* Ba₂ZnSb₂ (space group Ibam, orthorhombic), temperature: 600, bands: hse06, doping: 19: Boltzmann transport at a constant relaxation time (r²SCAN's bands fitted to HSE06's, with spin-orbit coupling) Seebeck coefficient with 10¹⁹ electrons per cm³ at 600 K from the bands alone -408 μV/K, conductivity mass with 10¹⁹ electrons per cm³ at 600 K 0.82 mₑ, complexity factor with 10¹⁹ electrons per cm³ at 600 K 1.8, peak power factor with electrons at 600 K for 10 fs 21.5 μW/(cm K²), peak power factor with electrons at 600 K for 10 fs along the best axis 28.0 μW/(cm K²), ratio of the best axis's peak power factor with electrons at 600 K to the worst axis's at that doping 1.9
* KSn (space group I41/acd), temperature: 600, doping: 19: a constant relaxation time in r²SCAN with spin-orbit coupling Seebeck coefficient with 10¹⁹ electrons per cm³ at 600 K from the bands alone -471 μV/K, Seebeck coefficient with 10¹⁹ holes per cm³ at 600 K from the bands alone 382 μV/K